Simulation summary

rev-vdW-DF2 predicts that SnIBr₂ (C2/m, no. 12) (remark: doubtful) has a CBM effective mass of 0.64 m_e. DFT-LDA gives K₆SrF₈ (R3̄, no. 148) a CBM effective mass of 0.54 m_e. r2SCAN meta-GGA predicts that Al₂Ga₂Sc₃N₇ (R3m, no. 160) ([112̄0] axis strained uniaxially by -1.2%) (remark: doubtful) has a CBM effective mass of 0.44 m_e. EV93 gives GaYH₄F₂ (I4/mmm, no. 139) (remark: doubtful) a CBM effective mass of 0.99 m_e. rVV10 predicts that CH3Cl3Sn (Pnma) has a CBM effective mass of 0.67 m_e. HSE06 hybrid DFT predicts that thortveitite-type indium germanate (C2/m, no. 12) ([001], [010] shear strain component = +1.5%) has a CBM effective mass of 0.28 m_e. r2SCAN meta-GGA gives Al₃In₃P₄As₂ (P3m1, no. 156) (+3% biaxial strain parallel to (0001), zero out-of-plane strain) a CBM effective mass of 0.10 m_e. AM05+U gives YCaPTe (R3m, no. 160) (remark: doubtful: the gap is so narrow that the bands may be inverted) a CBM effective mass of 0.30 m_e.